DFT results

- C6H4Cl2N2NiS (Pmma): r2SCAN+rVV10 shortest C–H distance 1.08 Å, shortest C–N distance 1.35 Å, shortest N–S distance 1.62 Å, shortest Ni–N distance 2.08 Å, shortest Ni–Cl distance 2.41 Å
- Ni12InSb3 (P4/mmm): r²SCAN shortest Ni–Sb distance 2.56 Å, NN Ni–Ni separation 2.58 Å, shortest Ni–In distance 2.61 Å